Computed values

* XeF2 adsorbed on Ir(111), with a quarter layer of O in fcc hollows (2×2), coverage 0.98 per nm², intact: vdW-DF2 (remark: not checked against measurements; at best metastable, as a reacted form is lower in r2SCAN+rVV10) adsorption energy, defined as E(adsorbate/surface) − E(surface) − E(free adsorbate) -0.31 eV
* wet-etch reaction in which aqueous NH2O⁻ breaks the Si-Si bond of silicon modeled as a SiH(SiH3)2-SiH3 cluster, 3 added explicit waters, c(etchant) = 1 mol/L, associative path instead of the lowest path located: LC-ωPBE-D3(BJ)/SMD//B3LYP-D4 (remark: this method missed its lab check) ΔG‡(25 °C, largest rise from reactants or any earlier minimum) 91.5 kJ mol⁻¹
* freestanding (100)-oriented nonpolar Pbcn Hf0.5Zr0.5O2 thin film with a thickness of 6 cation layers, indexed on a 4.9 × 5.7 × 5.2 Å cell, Hf and Zr in alternate planes, in-plane lattice relaxed, with areas as cut, bare: r2SCAN+rVV10 (remark: not checked against measurements) out-of-plane distance between metal-ion layers 1 and 2, numbered from each free surface and averaged over the two 2.402 angstrom, out-of-plane distance between metal-ion layers 2 and 3, numbered from each free surface and averaged over the two 2.410 angstrom, out-of-plane distance between metal-ion layers 3 and 4, numbered from each free surface and averaged over the two 2.409 angstrom
* monoclinic hafnium(IV) oxide (space group P21/c), point defect W_i: r2SCAN with HSE06 band edges (remark: a lower state may be missing; spin-orbit coupling matters here, and is left out; less sure for a partly filled d or f shell; an unsure finite-size correction; the host's gap may be too narrow) E(+6/+5) - E_VBM 0.96 eV, E_CBM - E(+6/+5) 4.72 eV, E(+3/+2) - E_VBM 3.03 eV, E_CBM - E(+3/+2) 2.66 eV
* orthorhombic titanium disilicide (space group Fddd), point defect La_Ti: r2SCAN (remark: not checked against measurements) dissolution energy of La with elemental bulk La and Ti as reference states 4.58 eV
* gas-phase dissociation Si(iPr)F2⁻ → SiF2⁻ + iPr: ωB97M-V//ωB97X-D3(BJ) (remark: not checked against measurements) ΔE of dissociation at 0 K 2.89 eV
* H_i defect in amorphous In-Zn oxide, cation ratio In:Zn = 1:2, charge state -1, H–Zn bonds 1.81 and 1.90 Å, H–In bond 1.97 Å, shortest H–O distance 2.48 Å: r2SCAN (remark: a learned potential made the glass; this method's wavenumbers just missed their lab check) highest harmonic wavenumber of H 1305 cm^-1, Bader charge of H -0.48 e
* hydrogenated amorphous silicon carbonitride (SiCN:H) with 39% H (modelled as Si36N22C28H54), reaction Si-CH3 + HCl → Si-Cl + CH4 of one molecule with one Si-CH3 bond, at one 1.87 Å bond picked for a low transition state, with the attacked Si bonded to 1 N and 3 C, and the leaving C to 3 H and 1 Si at angles of 111°, 111° and 112° to the bond: r2SCAN+rVV10 (remark: the glass is a bond-switching model) zero-point energy correction to the pre-reaction complex energy (relative to the free gas and the empty glass) 0.04 eV, change in zero-point energy on reaction, from the free gas and the empty glass to the reacted glass and the free by-product 0.08 eV
* OH-terminated amorphous Al2O3 (7.2 OH nm⁻²), reaction [C6H6N]* + MoCl5 → Cl* + [C6H6N]MoCl4 at a full inhibitor layer of aniline (bound by aniline + OH* → C6H6N* + H2O; 4.5 per nm²), slab cell with a surface area of 1.11 nm²: optB88-vdW//r2SCAN+rVV10 (remark: not checked against measurements; one patch of a glass that a learned potential made; the slab has a lower form) overall reaction energy, separated reactants to separated products -0.20 eV
* F⁻ formation from gaseous CF3CHFCF3 by electron-induced ion-pair dissociation, leaving CF3CHFCF2⁺, parent molecule: 1,1,1,2,3,3,3-heptafluoropropane: PBE0-D3(BJ)//ωB97X-D3(BJ) (remark: not checked against measurements) thermochemical threshold at 0 K 10.62 eV
* alpha-GeTe (space group R3m), Sb on Ge's site: HSE06 + a hydrogenic model with r2SCAN's band mass (remark: spin-orbit coupling matters here, and is left out; this method missed its lab check) E(+1/0) - E_VBM 0.73 eV, E_CBM - E(+1/0) 0.00 eV
* SiH3(NiPr2) adsorbed on bare cubic TaN(100), distorted, coverage 0.65 per nm², intact: vdW-DF2 (remark: the thin slab distorts; the surface is metastable, as it has a lower form; at best metastable, as a reacted form is lower in r2SCAN+rVV10) closest bonding distance of adsorbate Si to surface N 1.78 angstrom
* tetragonal ordered Ge0.25Si0.75 (space group P-4m2), point defect Co_i, ordered alloy, under the most favorable growth conditions for the defect, Δμ_Co = -1.23 eV relative to the elemental phase: r2SCAN with HSE06 band edges (remark: a lower state may be missing; not checked against measurements) defect formation energy at the valence band maximum (q = +1) 2.13 eV, defect formation energy at the valence band maximum (q = 0) 2.90 eV, defect formation energy at the valence band maximum (q = -1) 3.85 eV, energy of defect formation with the Fermi level at the gap centre 2.60 eV
* amorphous ternary oxide containing indium and zinc in a mole ratio of 1 to 1, In atom (bonded to 5 O; 2.75 Å from the defect) at an O vacancy holding two H (charge +2; as one H on metal and a hydroxyl; the missing O was bonded to 3 In and 1 Zn; nearest metals Zn at 1.9 Å, In at 2.2 Å, In at 2.2 Å, In at 2.7 Å and Zn at 3.3 Å): r2SCAN (remark: such values missed their lab check, which had only other elements; a learned potential made the glass; the structure isn't a minimum in HSE06) ¹¹⁵In quadrupolar coupling constant C_Q 293 MHz, electric field gradient asymmetry parameter 0.65
* H-terminated Si(111) (one H per surface Si atom), ordered monolayer of the alkene C12H7F17 (Si-H* + R-CH=CH2 → Si-CH2CH2R*, R = 1H,1H,2H,2H-perfluorodecyl): BEEF-vdW on rev-vdW-DF2 geometries (remark: this kind of calculation missed its lab check) most stable coverage by energy per molecule (among 2.23, 2.61 and 3.13) 3.13 molecules/nm²
* sphalerite-type AlN with Yb occupying 25% of the cation sublattice, unstressed, disorder represented by a single Al36Yb12N48 quasirandom cell: r2SCAN (remark: the same calculation in HSE06 missed its lab check; 4f levels left out) computed energy band gap (counting any defect levels) 3.36 eV
* gas-phase ligand-exchange reaction ZrCl4 + BH3 → ZrHCl3 + BH2Cl: ωB97X-D3(BJ) reaction entropy change ΔS at 298 K and a pressure of 1 bar 28.0 J/(mol K), zero-point energy difference (products minus reactants) -0.6 kJ mol⁻¹
* SiOCH-like methylated a-SiO2 (2.8 Si-CH3/nm², 1.4 OH/nm²) after MoOF4 has reacted with surface O-H to give surface O-MoOF3 and release HF, H2 adsorbed, supercell area 1.45 nm², p_gas = 10 Pa: transition-state theory on ωB97M-V//r2SCAN+rVV10 (remark: not checked against measurements; one patch of a glass that a learned potential made; the reference surface relaxed to a lower form; the slab may have a lower form) log10 of the fractional coverage of physisorbed or chemisorbed intact molecules in equilibrium with the gas at 250 °C, not counting reactions -8.5
* CH3CHOH adsorbed on the W(110) surface: rev-vdW-DF2 (remark: this method missed its lab check) formation energy referenced to gas-phase CH4, H2O and H2 0.90 eV
* hexagonal lanthanum sesquioxide, point defect W_La: DD-RSH-CAM emission FWHM at room temperature for hole capture in charge state +2 0.76 eV
* hexagonal InRhLa (space group P-62m), geometry optimized at the r²SCAN level: r2SCAN + spin-orbit coupling + Boltzmann transport with a constant mean free path (remark: the same calculation in r2SCAN missed its lab check) Hall carrier density at 295 K from the absolute value of the average Hall coefficient 21.5 ×10²² cm⁻³, μ_H(295 K) per nm of mean free path 0.160 cm²/Vs
* Pt(111) with 3.7 Br per nm² on its terrace, etch step *PtBr + *Br → PtBr2(g) (the Pt is an adatom, and takes Br from the terrace), 1.07 nm² cell: transition-state theory on rev-vdW-DF2//r2SCAN+rVV10 (remark: not checked against measurements; its electronic state is in doubt; other bonds change too; the products lie above the transition state; the saddle may be that of another motion) log10(k/s⁻¹) for barrier crossing at 25 °C 10.8, log10(k/s⁻¹) for barrier crossing at 250 °C 11.5, log10(k/s⁻¹) for barrier crossing at 600 °C 11.9
* SiI adsorbed on Si-terminated tetragonal MoSi2(112): rev-vdW-DF2 (remark: the surface itself rearranges; some starts fell apart, so it may be short-lived) shortest bond between an Si atom of the adsorbate and an Si atom of the surface 2.40 angstrom, shortest interfacial Si–Mo bond, adsorbate Si to surface Mo 2.66 angstrom, silicon–iodine bond length in the adsorbate 2.50 angstrom
* gas-phase reaction BMeF2 → BF2 + Me: a collision-limit estimate on PBE0-D3(BJ) (remark: not checked against measurements) upper bound on log10(k∞/s⁻¹) at 200 °C -31.4, upper bound on log10(k∞/s⁻¹) at 300 °C -22.8, upper bound on log10(k∞/s⁻¹) at 400 °C -16.7